Computed values

Ga vacancy (V_Ga) near the heterojunction of pseudomorphic Al₀.₂₅Ga₀.₇₅N with GaN(0001), GaN (0001̄) N-face against Al₀.₂₅Ga₀.₇₅N, interface 2, 3.5 Å into Al₀.₂₅Ga₀.₇₅N, site bonded to 4 N; HISS (remark: one site in one model; the same calculation in HSE06 missed its lab check); effective correlation energy U (charge -1) 0.51 eV; effective correlation energy U (charge -2) 0.46 eV
oxygen vacancy with incorporated sulfur near the interface between amorphous SiO₂ and the amorphous InGaZnO₄ beneath it, at a depth of 0.3 Å in amorphous SiO₂ from interface 1; HISS (remark: one site in one model; a nearby site is lower; a lower state of another sort isn't counted; includes a wider rearrangement of the stack; its depth differs with its charge; not checked against measurements); passivation reaction energy (negative if exothermic) exchanging atoms with orthorhombic S8 (Fermi level at mid-gap of amorphous InGaZnO4) 0.72 eV; passivation reaction energy (negative if exothermic) from H2S, releasing H2 (Fermi level at mid-gap of amorphous InGaZnO4) 1.21 eV
rutile TiO₂, clean (110) surface, ordered monolayer of C6H6O (R-OH → RO* + H*, R = phenyl, H* on a surface anion), Γ = 2.61 molecules nm⁻², 1/cell; rev-vdW-DF2 (remark: not checked against measurements; sensitive to the slab's thickness); reaction energy per molecule (from the uncoated surface and the gas, negative if favourable) -1.47 eV; reaction energy per area (from the uncoated surface and the gas, negative if favourable) -3.8 eV/nm²
elementary step OH* → H* + O* on the (111) surface of NiSi terminated by both Ni and Si, pre-covered with 13.0 O per nm², in-plane cell area 1.16 nm²; RPBE//rev-vdW-DF2 (remark: the layer has a lower arrangement that the search missed; the surface itself rearranges; the layer rearranges into a lower form than its reference; may include a further rebuilding of the surface); energy of the transition state less that on the clean surface, both relative to the gas 0.06 eV
Ru(acac)(a) → Ru(CH₃C(O)CHC(CH₂)O)(a) + H(a) over Ru(101̄1), acac: acetylacetonate; optB88-vdW//rev-vdW-DF2 (remark: the same calculation in rev-vdW-DF2 missed its lab check; close to its periodic image, so may depend on the cell's size); activation barrier from the adsorbed reactant 0.34 eV
bare GaN(10-10), band of the antisymmetric C-H stretch of CH3 bonded to N (the 2nd highest in wavenumber of 3 such; 12 modes per cell) at the reacting site after the step Hf(NMe2)4 → Hf(NMe2)3* + NMe2*, 1.0 nm² cell; r2SCAN+rVV10 (remark: the product may have lower forms); harmonic wavenumber of the band's lowest mode 2987 cm-1; harmonic wavenumber of the band's highest mode 3073 cm-1; harmonic wavenumber (as seen by a field normal to the surface) 3016 cm-1; harmonic wavenumber (as seen by a field parallel to the surface) 3003 cm-1
SiH₂I₂* → SiH₂I* + I* on Mo(110); harmonic transition-state theory on rev-vdW-DF2 (remark: this method missed its lab check on barriers; it probably has a faster way to split; no saddle, as the path falls straight to the products; a reactant or product has no intact minimum; further bonds break past the saddle); log10 of the backward rate constant in s⁻¹ (300 °C, per site at unit coverages) -17.3
4H-SiC, pair made of a silicon vacancy and a chlorine substitutional on carbon, C_h–Si_k site pair, total magnetization 2 μ_B (q = +1) and 1 μ_B (q = 0); r2SCAN (remark: the spin is unsure; such values missed their lab check); emission width at 0 K (electron capture at charge +1) 0.31 eV; emission width at 0 K (hole capture at charge 0) 0.34 eV
the first transition state in the aqueous oxidation of the Si-Si bond of Si(OH)3-SiH2PH2 (a cluster model of phosphorus-doped silicon) by H2O2, 3 further explicit waters, etchant at 1 mol/L, multistep oxidation; at this point: Si-O forms and H transfer; ωB97M-V/SMD//B3LYP-D4; Si-Si Wiberg bond order (bond to the leaving group) 0.86; intrinsic atomic orbital charge on the central Si 1.52 e; intrinsic atomic orbital charge on the leaving Si 0.27 e; Si-O Wiberg bond order (forming bond) 0.36
wurtzite ZnO, pair made of a zinc vacancy and an indium substitutional on zinc, most favourable atomic arrangement for each defect charge; HSE06 (remark: not checked against measurements); change in formation energy at a hydrostatic volume change of -1.5% (charge -1, Fermi level at the valence band top) 64 meV; change in formation energy at a hydrostatic volume change of +1.5% (charge -1, Fermi level at the valence band top) -89 meV; change in formation energy at -2% biaxial strain in the (001) plane (charge -1, Fermi level at the valence band top) 196 meV; change in formation energy at +2% biaxial strain in the (001) plane (charge -1, Fermi level at the valence band top) -316 meV; change in formation energy at -1% strain under uniaxial stress along [100] in the most favourable orientation (charge -1, Fermi level at the valence band top) 15 meV; change in formation energy at +1% strain under uniaxial stress along [100] in the most favourable orientation (charge -1, Fermi level at the valence band top) -56 meV
amorphous In-Ga oxide (In:Ga = 1:2), In atom (neighbours O at 2.02, 2.07, 2.28, 2.28, 2.32 and 2.56 Å; nearest metal In at 3.07 Å; 3.96 Å from the defect) at an O vacancy (charge +2; the missing O was bonded to 1 In and 3 Ga; nearest metals Ga at 1.8 Å, Ga at 2.3 Å, In at 2.8 Å, Ga at 3.2 Å and Ga at 3.5 Å); LAK ΔSCF on r2SCAN geometries (remark: not checked against measurements; a learned potential made the glass; without the cell's charged background, about 0.2 eV higher per unit of positive charge); core-level In 3d binding-energy shift (relative to its element's mean in the defect-free film) 0.27 eV
half-monolayer (2×1) phase of O in triply coordinated sites on W(110), adsorbed product of the step ZnEt2 → ZnEt* + Et*, at a coverage of 0.88/nm²; r2SCAN on r2SCAN+rVV10 geometries (remark: the product may have lower forms); work function with the adsorbate 4.71 eV